Computed values

[DFT-PBEsol] La2TiGeO7 (space group Cmc21), +1.5% shear strain between [001] and [100]: energy relative to the unstrained cell = 1.059 meV/atom, shear stress = 1.853 GPa
[DFT-PBEsol] B2AsBi (space group R3m, No. 160), -1% uniaxial strain along [11-20]: energy relative to the unstrained cell = 1.102 meV/atom, uniaxial stress, positive in tension = -2.114 GPa
[MACE-MPA-0 (machine-learned potential)] Y6ScGaN8 (space group P2/m, No. 10), -3% biaxial strain in the (001) plane: energy relative to the unstrained cell = 29.74 meV/atom, mean in-plane stress, positive in tension = -12.15 GPa
[MACE-MPA-0+D3(BJ) (machine-learned potential)] Ga2STe2 (space group C2/m, No. 12), +2.4% shear strain between [001] and [010]: energy relative to the unstrained cell = 0.474 meV/atom, shear stress = 0.210 GPa
[DFT-PBEsol] Ga5P3As2 (space group C2, No. 5), +1.12% shear strain between [010] and [001]: energy relative to the unstrained cell = 0.519 meV/atom, shear stress = 0.704 GPa
[CHGNet 0.3.0 (machine-learned potential)] Pu2Co (space group P-62m), +3.6% biaxial strain in the (0001) plane, other dimensions held: energy relative to the unstrained cell = 26.51 meV/atom, mean in-plane stress, positive in tension = 5.104 GPa
[CHGNet 0.3.0 (machine-learned potential)] tetragonal magnesium fluoride, +3% biaxial strain in the (110) plane, other dimensions held: energy relative to the unstrained cell = 12.32 meV/atom, mean in-plane stress, positive in tension = 5.466 GPa
[MACE-MPA-0 (machine-learned potential)] Mn3Pt4Ni (space group Cmmm, No. 65), +2.4% uniaxial strain along [100]: energy relative to the unstrained cell = 2.500 meV/atom, uniaxial stress, positive in tension = 2.232 GPa